Simulation summary

PBE run on ordered K0.5Li0.5NbO3 [R3] finished: orientationally averaged effective hole mass (harmonic average) = 1.697 m₀